Simulation summary

Sc8SiC5 (I-4)
functional: DFT (PBEsol)
bulk elastic modulus: 93 GPa

ordered Cd0.2Hg0.8Se (I-4m2)
functional: r2SCAN meta-GGA
remark: without LO-TO splitting
highest-frequency Γ mode without LO–TO splitting: 178 cm-1

SnGeBi2S5 (R3m)
functional: optB88-vdW
ΔEf: -0.5 eV per atom

rubidium barium tantalum oxide (RbBa2TaO5) (Immm), +1.6% equibiaxial strain in (010)
functional: HSE06 hybrid DFT
computed band gap: 4.6 eV